DFT results

formula & symmetry & system & theory & remark & result \\
\hline
MgZn$_{3}$W$_{4}$O$_{16}$ & P2 & neutral O vacancy defect (site 1 of 8), 24-atom supercell & HLE16 & - & net spin moment of the cell 2 μB; largest spin moment on one atom 1.546 μB \\
LaPS & Pnma & Ge dopant on a P site, 1 of 8 replaced & PBEsol+D3 & doubtful & net spin moment of the cell 0.248 μB; largest spin moment on one atom 0.082 μB \\
RuIr3 & I4/mmm & Fe substituting for Ir (site 2 of 2), 1 in 24 & r2SCAN meta-GGA & doubtful & net spin moment of the cell 2.915 μB \\
Li$_{3}$ClI$_{2}$ & Imm2 & neutral I vacancy defect, 30-atom supercell & r2SCAN meta-GGA & - & net spin moment of the cell 1 μB; largest spin moment on one atom 0.038 μB \\
Sr$_{2}$Hf$_{3}$O$_{8}$ & C2/m & P dopant on an O site (site 2 of 3), 1 of 16 replaced & BEEF-vdW & - & net spin moment of the cell 0.999 μB; largest spin moment on one atom 0.335 μB \\
AlNbO$_{4}$ (aluminum orthoniobate) & I4$_{1}$md & Ge dopant on an Al site, 1 of 6 replaced & GGA-PBEsol & doubtful & net spin moment of the cell 0.341 μB; largest spin moment on one atom 0.079 μB \\
Bi2OS2 & Cmme & P substituting for S (4-fold site), 1 in 12 & rVV10 & doubtful & net spin moment of the cell 0.500 μB; largest spin moment on one atom 0.195 μB \\
delafossite YCuO$_{2}$ & R-3m & Mn dopant on a Cu site, 1 of 7 replaced & PBEsol+SOC & - & net spin moment of the cell 3.999 μB; largest spin moment on one atom 3.802 μB; largest orbital moment on one atom, in size 0.001 μB \\
FeGa$_{5}$ & I4/mcm & Al dopant on a Fe site, 1 of 8 replaced & GGA-PBEsol & doubtful & net spin moment of the cell 1.934 μB \\
413 MAX phase Ti$_{4}$AlN$_{3}$ & - & Ta dopant on an Al site, dopant: Ta, 25% & DFT-LDA & doubtful & net spin moment of the cell 0.001 μB; largest spin moment on one atom 0.000 μB \\
CsKAgSb & P2$_{1}$/m & neutral Sb self-interstitial, 32-atom supercell & r2SCAN+rVV10 & - & net spin moment of the cell 1 μB; largest spin moment on one atom 0.205 μB \\
SrRh2O6 & P-31m & Ru substituting for Rh, 1 in 6 & HSE06 hybrid DFT & doubtful & net spin moment of the cell 1 μB; largest spin moment on one atom 1.822 μB \\
low-pressure magnesium boronitride & - & Se dopant on a B site, dopant: Se, 25% & GGA-PBEsol & doubtful & net spin moment of the cell 0.101 μB; largest spin moment on one atom 0.023 μB \\
Li3NbO4 & I-43m & Sc substituting for Nb, 1 in 4 & r2SCAN meta-GGA & - & net spin moment of the cell 2 μB; largest spin moment on one atom 0.539 μB \\
BaH$_{2}$O$_{7}$Br$_{2}$ & C2/c & neutral Br vacancy defect, 24-atom supercell & GGA-PBEsol & - & net spin moment of the cell 1 μB; largest spin moment on one atom 0.303 μB \\
Cd$_{3}$Hg$_{2}$ZnS$_{6}$ & P3m1 & P dopant on a S site (next to 4 Cd), 1 of 18 replaced & r2SCAN meta-GGA & doubtful: the moment doesn't fit the electron count, so bands are partly filled on this k-mesh & net spin moment of the cell 0.531 μB; largest spin moment on one atom 0.122 μB \\